Simulation summary

a-InGaZnO (In:Ga:Zn = 3:2:1), O atom (bonded to 2 In and 2 Ga; 3.90 Å from the defect) at an O vacancy holding one H (charge -1; as H on metal; the missing O was bonded to 1 In, 1 Ga and 1 Zn; nearest metals In at 1.9 Å, Ga at 2.0 Å, Zn at 2.4 Å, In at 2.5 Å and Ga at 3.0 Å) | DFT-r2SCAN (remark: not checked against measurements; a learned potential made the glass; it may ionize in a larger cell; metals trap two of the electrons, and in HSE06 such forms are almost never as stable as charge +1; includes a lasting rearrangement of the glass; without the cell's charged background, about 0.2 eV higher per unit of positive charge; with the core hole its sign may differ) | initial-state O 1s binding-energy shift (relative to its element's mean in the defect-free film) 0.34 eV | initial-state O 1s binding-energy shift (relative to the same atom without the defect) -0.15 eV
amorphous In-Zn oxide (In:Zn = 2:1), O atom (bonded to 3 In; to 4 In without the defect; 2.76 Å from the defect) at an O vacancy holding one H (charge +1; as H on metal; the missing O was bonded to 3 In; nearest metals In at 1.7 Å, In at 2.0 Å, In at 3.3 Å, Zn at 3.5 Å and In at 3.6 Å) | DFT-r2SCAN (remark: not checked against measurements; a learned potential made the glass; includes a lasting rearrangement of the glass; without the cell's charged background, about 0.2 eV higher per unit of positive charge; with the core hole its sign may differ) | initial-state O 1s binding-energy shift (relative to its element's mean in the defect-free film) -0.57 eV | initial-state O 1s binding-energy shift (relative to the same atom without the defect) -0.35 eV
a-InGaZnO (In:Ga:Zn = 1:4:1), O atom (bonded to 2 Ga and 1 Zn; 3.05 Å from the defect) at an O vacancy (charge +2; the missing O was bonded to 3 Ga; nearest metals Ga at 2.3 Å, Ga at 2.3 Å, Ga at 2.9 Å, Zn at 3.0 Å and Ga at 3.0 Å) | DFT-r2SCAN (remark: not checked against measurements; a learned potential made the glass; includes a lasting rearrangement of the glass; without the cell's charged background, about 0.2 eV higher per unit of positive charge; with the core hole its sign may differ) | initial-state O 1s binding-energy shift (relative to its element's mean in the defect-free film) 0.21 eV | initial-state O 1s binding-energy shift (relative to the same atom without the defect) -0.09 eV
amorphous Ga-Zn oxide (Ga:Zn = 2:1), O atom (of a hydroxyl; neighbours Ga at 1.86 Å (which has 4 O), Ga at 2.00 Å (5 O); H at 0.979 Å; 0.98 Å from the defect) at interstitial H (charge -1; as a hydroxyl; nearest metals Ga at 2.4 Å, Ga at 2.6 Å, Ga at 2.9 Å, Zn at 3.0 Å and Ga at 3.1 Å) | DFT-r2SCAN (remark: not checked against measurements; a learned potential made the glass; metals trap two of the electrons; without the cell's charged background, about 0.2 eV higher per unit of positive charge; with the core hole its sign may differ) | initial-state O 1s binding-energy shift (relative to its element's mean in the defect-free film) 0.96 eV | initial-state O 1s binding-energy shift (relative to the same atom without the defect) 0.62 eV